Computed values

PBEsol gives hexagonal Co2Ru3W [No. 187] a softest optical mode frequency at q = 0 (negative if unstable) of 73.16 1/cm. HSE06 predicts that ScSbNi2O6 [R3] (remark: not the ground state) has a softest optical mode frequency at q = 0 (negative if unstable) of 178.3 1/cm.